Computed values

Formula  Space group  System  Theory  Remark  Result  experiment
YAlSi  Cmcm  -  r²SCAN  -  electronic DOS in a window of about ±0.2 eV centered on the Fermi energy 0.256 states/eV per atom  -
LiTa2S4  P-3m1  ultrathin sheet, 2L  r²SCAN  -  electronic DOS in a window of about ±0.2 eV centered on the Fermi energy 0.351 states/eV per atom  -
(010) TiTaSiGe surface  Cm  t_film = 7.1 Å  GGA-PBE  -  electronic DOS in a window of about ±0.2 eV centered on the Fermi energy 0.812 states/eV per atom  -
(11-20) ordered Hf0.5Ti0.5N surface  P-6m2  t_film = 6.1 Å  GGA-PBE  -  electronic DOS in a window of about ±0.2 eV centered on the Fermi energy 0.644 states/eV per atom  -
(110) TiVN2 surface  P4/mmm  t_film = 4.1 Å  GGA-PBEsol  -  electronic DOS in a window of about ±0.2 eV centered on the Fermi energy 0.846 states/eV per atom  -
PdNiSi  P-62m  -  GGA-PBE  -  electronic DOS in a window of about ±0.2 eV centered on the Fermi energy 0.253 states/eV per atom  -
hcp Au  P63/mmc  (0001) surface, 17.1 Å film  DFT-LDA  -  electronic DOS in a window of about ±0.2 eV centered on the Fermi energy 0.270 states/eV per atom  -
δ-hafnium nitride  -  -  revPBE  -  electronic DOS in a window of about ±0.2 eV centered on the Fermi energy 0.302 states/eV per atom; average band velocity magnitude at E_F 11.03 10⁵ m/s  -
Ni2SeS  P-6m2  (11-20) surface, 7.1 Å film  BLYP  -  electronic DOS in a window of about ±0.2 eV centered on the Fermi energy 1.027 states/eV per atom  -
(010) RuCuBC surface  Amm2  t_film = 3.5 Å  rev-vdW-DF2  -  electronic DOS in a window of about ±0.2 eV centered on the Fermi energy 0.803 states/eV per atom  -
Ta (tantalum)  Im-3m  (110) slab, t_film = 9.3 Å  GGA-PBEsol  -  electronic DOS in a window of about ±0.2 eV centered on the Fermi energy 1.282 states/eV per atom  -
Ti3Sn  Pm-3m  (111) surface, 9.6 Å film  DFT-LDA  -  electronic DOS in a window of about ±0.2 eV centered on the Fermi energy 1.471 states/eV per atom  -
ZrSnSSe3  Cm  ultrathin sheet, layer number N = 1  DFT-LDA  -  electronic DOS in a window of about ±0.2 eV centered on the Fermi energy 0.192 states/eV per atom  -
(010) Mn2Fe3 surface  Fmmm  t_film = 3.9 Å  optB88-vdW  doubtful  electronic DOS in a window of about ±0.2 eV centered on the Fermi energy 1.030 states/eV per atom; DOS spin polarization near E_F -13.10 %; largest local spin magnetic moment μ_spin 2.594 μ_B  -
1T-vanadium disulfide  -  ultrathin sheet, layer number N = 1  rev-vdW-DF2  -  electronic DOS in a window of about ±0.2 eV centered on the Fermi energy 0.790 states/eV per atom  -
(010) NbW4 surface  Fmmm  t_film = 9.0 Å  GGA-PBE  -  electronic DOS in a window of about ±0.2 eV centered on the Fermi energy 0.696 states/eV per atom  -
Nb2CN  P3m1  (11-20) surface, 4.9 Å film  GGA-PBEsol  -  electronic DOS in a window of about ±0.2 eV centered on the Fermi energy 0.367 states/eV per atom  -
(110) L10 NiZn surface  -  t_film = 7.7 Å  GGA-PBEsol  -  electronic DOS in a window of about ±0.2 eV centered on the Fermi energy 0.523 states/eV per atom  -
TiNiCu  I4mm  -  GGA-PBE  -  electronic DOS in a window of about ±0.2 eV centered on the Fermi energy 0.488 states/eV per atom; average band velocity magnitude at E_F 3.480 10⁵ m/s  -
vulcanite CuTe  Pmmn  -  r2SCAN+D3(BJ)  -  electronic DOS in a window of about ±0.2 eV centered on the Fermi energy 0.376 states/eV per atom; average band velocity magnitude at E_F 6.907 10⁵ m/s  -
(100) CaAg surface  Cmcm  t_film = 8.2 Å  PBE+D3(BJ)  doubtful  electronic DOS in a window of about ±0.2 eV centered on the Fermi energy 0.631 states/eV per atom  -
(11-20) HfNbCN surface  R3m  t_film = 8.0 Å  r²SCAN  -  electronic DOS in a window of about ±0.2 eV centered on the Fermi energy 0.372 states/eV per atom  -
rock-salt TaC  Fm-3m  (001) surface, 9.0 Å film  WC  -  electronic DOS in a window of about ±0.2 eV centered on the Fermi energy 0.320 states/eV per atom  -
B2 ruthenium aluminide  Pm-3m  -  GGA-PBE  -  electronic DOS in a window of about ±0.2 eV centered on the Fermi energy 0.786 states/eV per atom; average band velocity magnitude at E_F 5.605 10⁵ m/s  -
(110) FeCoB surface  Fmmm  t_film = 3.5 Å  GGA-PBEsol  -  electronic DOS in a window of about ±0.2 eV centered on the Fermi energy 0.808 states/eV per atom; DOS spin polarization near E_F -44.77 %; largest local spin magnetic moment μ_spin 2.404 μ_B  -
Mo (molybdenum)  Im-3m  -  GGA-PBE  -  electronic DOS in a window of about ±0.2 eV centered on the Fermi energy 0.629 states/eV per atom; average band velocity magnitude at E_F 7.964 10⁵ m/s  -
CoPt  C2/m  -  GGA-PBEsol  -  electronic DOS in a window of about ±0.2 eV centered on the Fermi energy 1.084 states/eV per atom; average band velocity magnitude at E_F 3.279 10⁵ m/s; DOS spin polarization near E_F -61.11 %; largest local spin magnetic moment μ_spin 1.830 μ_B  CoPt (CuAuI type, P4/mmm): ordered moment = 1.6 μB (for Co, ordered)
(001) MnP-type molybdenum monoarsenide surface  -  t_film = 12.8 Å  WC  -  electronic DOS in a window of about ±0.2 eV centered on the Fermi energy 0.753 states/eV per atom  -
1T-chromium ditelluride  -  ultrathin sheet, 4L  revPBE  -  electronic DOS in a window of about ±0.2 eV centered on the Fermi energy 0.524 states/eV per atom; DOS spin polarization near E_F 48.88 %; largest local spin magnetic moment μ_spin 2.730 μ_B  -
(110) WGeSi surface  I4mm  t_film = 9.2 Å  PW91  -  electronic DOS in a window of about ±0.2 eV centered on the Fermi energy 0.566 states/eV per atom  -
hcp scandium  -  -  GGA-PBEsol  -  electronic DOS in a window of about ±0.2 eV centered on the Fermi energy 1.913 states/eV per atom; average band velocity magnitude at E_F 2.451 10⁵ m/s  -
ordered W0.5Mo0.5Si2  -  thin (100)-oriented layer, thickness ≈ 8 Å, indexed as {001} in the underlying tetragonal cell, As substituted for the outermost Si  GGA-PBEsol  -  electronic DOS in a window of about ±0.2 eV centered on the Fermi energy 0.716 states/eV per atom  -